Computed values

## InN (F-43m)
DFT (PBEsol) results
D_calc: 6.879 g/cc
average nearest-neighbor distance ⟨dNN⟩: 2.162 Å
lattice constant a: 4.992 Å
⟨d⟩ from the In site to its 4 NNs: 2.162 Å
expt.: density 6.97 g/cm³ (cubic, X-ray), a = 4.98 Å (cubic, 300 K)

## face-centered cubic Rb
DFT (PBEsol) results
D_calc: 1.637 g/cc
average nearest-neighbor distance ⟨dNN⟩: 4.968 Å
lattice constant a: 7.026 Å
minimum pair distance r_min around Rb sites: 4.968 Å
expt.: Rb (bc cubic, Im-3m): density 1.53 g/cm³ (293 K)

## B1 YS, biaxial ε∥ = -1.6%, (001) plane
DFT (PBEsol) results
D_calc: 5.087 g/cc
average nearest-neighbor distance ⟨dNN⟩: 2.686 Å
shortest S–neighbor distance in the first coordination shell: 2.686 Å
longest S bond length in the first coordination shell: 2.737 Å
εzz (z normal to the (001) plane): 0.294 %
expt.: unstrained YS (Fm-3m): density 4.83 g/cm³

## RuNbCN (R3m)
DFT (PBEsol) results
D_calc: 8.691 g/cc
average nearest-neighbor distance ⟨dNN⟩: 2.062 Å
lattice constant a: 3.149 Å
c-axis lattice parameter: 14.69 Å
⟨d⟩ from the Ru site to its 6 NNs: 2.212 Å

## 3C-SiC (F-43m)
DFT (PBEsol) results
D_calc: 3.215 g/cc
average nearest-neighbor distance ⟨dNN⟩: 1.888 Å
lattice constant a: 4.359 Å
minimum pair distance r_min around Si sites: 1.888 Å
expt.: density 3.217 g/cm³ (β, zincblende, x-ray), a = 4.358 Å (β)

## AlPS4 (I-4)
DFT (PBEsol) results
D_calc: 2.343 g/cc
average nearest-neighbor distance ⟨dNN⟩: 2.097 Å
lattice constant a: 5.536 Å
c-axis lattice parameter: 8.614 Å
first-shell ⟨d⟩ at the S site: 2.060 Å